DFT results

| Compound | Space group | Case | Method | Electronic density of states near the Fermi level (within about 0.4 eV) [states/eV per atom] |
|---|---|---|---|---|
| BaPtSi3 | I4mm | Ag substituting for Pt, 1 in 5 | r2SCAN meta-GGA | 0.308 |